compound	space group	case	theory	remark	result
gas-phase reaction W(OEt)5 → WH(OEt)4 + MeCHO	-	-	transition-state theory on ωB97M-V//PBE0-D3(BJ)	not checked against measurements; the saddle lies below the separated products	log10 of the first-order rate coefficient at the high-pressure limit, in s⁻¹, at 200 °C -5.3; log10 of the first-order rate coefficient at the high-pressure limit, in s⁻¹, at 300 °C -2.0; log10 of the first-order rate coefficient at the high-pressure limit, in s⁻¹, at 400 °C 0.2
additional O adatom on Mo(110) already carrying 8.0 O atoms/nm²	-	1.12 nm² surface supercell	rev-vdW-DF2	-	net Bader charge of the adsorbate -1.03 e; work-function difference between the surface with and without the adsorbate 0.15 eV; harmonic ν_max of the adsorbate 509 1/cm
β-Si3N4(0001) with a mixed termination of 6.0 OH nm⁻² and 6.0 NH nm⁻²	-	etch step (*N)2(*NH)Si(OH) + HF(g) + HF(g) → (*N)2SiF(OH)···*NH2 + HF(g) (HF adding across the Si-N back bond (to *NH), with a second HF as the proton's relay), 1.50 nm² supercell	rev-vdW-DF2//r2SCAN+rVV10	r2SCAN+rVV10 missed its lab check on barriers; a higher saddle may lie on the way; the surface is metastable, as it has a lower form	activation barrier relative to the adsorbed reactants 0.87 eV; ΔETS vs. isolated reactants -0.24 eV; back-reaction barrier from an intermediate 0.79 eV; overall activation barrier including desorption (largest uphill energy difference from any state to a later one) 1.53 eV
initially bare TiN(100), then modified (N replaced by 3 F: 5.6 per nm²)	-	recoil ejection of F from the surface, F coordinated to 1 Ti of the surface, topmost atom 0.02 Å higher, F kicked straight out along the normal, lateral cell area 0.71 nm², 0 K	PBEsol on r2SCAN geometries	not checked against measurements	single-point removal energy of neutral F with no geometry optimization 6.49 eV
fluorite-type cobalt disilicide	Fm-3m	silicon-site vacancy	RPBE	not checked against measurements	defect relaxation volume -4.8 Å³; slope of the defect formation energy versus biaxial strain in the (001) plane (tensile positive) 38 meV/%; ∂E_form/∂ε for [100] uniaxial loading with free lateral relaxation, tensile strain positive 12 meV/%
the aqueous equilibrium [TiOF3(OH)]²⁻ + HF ⇌ [TiOF4]²⁻ + H2O	-	-	r2SCAN-D4/SMD//B3LYP-D4 with no outer waters	not checked against measurements, and ωB97M-V/SMD's mean absolute error on binding constants is 8.1 log units	logarithmic equilibrium constant log K at 25 °C 11.5
the gas-phase dissociative electron attachment e⁻ + Pt(CO)2(OH2) → Pt(CO)(OH2)⁻ + CO	-	-	r2SCAN-D4//ωB97X-D3(BJ)	not checked against measurements	0 K thermochemical threshold energy 0.57 eV
amorphous InGaZnO4	-	reaction In-O + H2O → In-OH + H-O of one molecule with one In-O bond, at one 2.27 Å bond picked as typical, with the attacked In bonded to 6 O, and the leaving O to 2 Ga, 1 Zn and 1 In at angles of 95°, 96° and 96° to the bond	transition-state theory on r2SCAN+rVV10	not checked against measurements; a learned potential made the glass; other bonds change too; the search is unsure in glasses with a metal; the attacked bond doesn't fully break; a higher saddle may lie on the way; no tunnelling or back reaction	common logarithm of the rate per bond in s⁻¹ at sorption equilibrium with 1 bar of gas at 400 °C -3.9; common logarithm of the rate per bond in s⁻¹ at sorption equilibrium with 1 bar of gas at 900 °C -0.1
a-InGaZnO (In:Ga:Zn = 5:1:6)	-	O atom (bonded to 2 In, 1 Ga and 1 Zn at 2.02 to 2.22 Å), pristine, quenched model 1	r2SCAN with semicore states	such values missed their lab check; a learned potential made the glass	C_Q(¹⁷O) -2.17 MHz
reaction Ru(CH3)Cp(CO)2* + O* → Ru(cyclo[CCHCHCHCH])(CH3)(CO)2* + OH* on Ru(0001)	-	-	rev-vdW-DF2	this method puts whole depositions too far uphill	energy change of the surface reaction, each species adsorbed on its own -0.75 eV
monoclinic hafnium dioxide	-	defect pair of carbon replacing oxygen and a copper interstitial defect, C1-symmetric defect at the 4-fold O site, q = 0	HSE06 at r2SCAN's lattice	-	d(C–Cu) at the defect 1.875 Å
adlayer of NO on the Al termination of Al3Ti(110)	-	1.4 nm² surface supercell	optB88-vdW//rev-vdW-DF2	not checked against measurements	E_ads per adsorbate at 0.7 nm⁻² (average, negative = bound) -3.19 eV
an isolated pair of neutral Ge and Tl atoms	-	lowest electronic state found, head-on collision, by centre-of-mass energy	scalar-relativistic ωB97M-V	not checked against measurements	turning-point distance for a collision energy of 300 eV 0.932 Å; turning-point distance for a collision energy of 1000 eV 0.688 Å; turning-point distance for a collision energy of 3000 eV 0.506 Å
defect complex of an oxygen vacancy and an added hydrogen atom near the a-HfO2/a-InGa3Zn2O8 heterointerface	-	2.0 Å into the a-HfO2 from interface 1	HSE06	one site in one model; includes a wider rearrangement of the stack; a lower structure may be missing; the passivant doesn't stay bonded at the defect; not checked against measurements	energy to release H to an interstitial site 3.8 Å into amorphous HfO2, Fermi level at the VBM of amorphous InGa3Zn2O8 0.51 eV; binding energy versus interstitial H 3.8 Å into amorphous HfO2, positive if bound, n-type limit with EF at the a-InGa3Zn2O8 CBM 0.51 eV
isolated manganese atom on a free-standing hexagonal BN monolayer with a quadruple vacancy, formed by removing one N atom and the three atoms bonded to it	-	-	rev-vdW-DF2 on r2SCAN+rVV10 geometries	the same calculation in r2SCAN+rVV10 missed its lab check	maximum binding energy over all sites, relative to the free atom (positive = bound) 6.93 eV; energy at the most stable site relative to an adatom on the pristine sheet -6.77 eV
van der Waals heterostructure of monolayer WSe2 on polar monolayer In2S3 (α-In2Se3 structure)	-	2×2 on √3×√3 cells, rotated by 30°, the polar layer strained to fit, as the polar layer's dipole switches from away from WSe2 to toward it	HSE06 on r2SCAN+rVV10 geometries	not checked against measurements	change in the valence band discontinuity ΔEv (WSe2 minus polar layer) -1.589 eV; Δ[E_CBM(WSe2) − E_CBM(polar layer)] -1.590 eV; change in the average electrostatic potential at the WSe2 atoms relative to that at the polar-layer atoms 1.566 V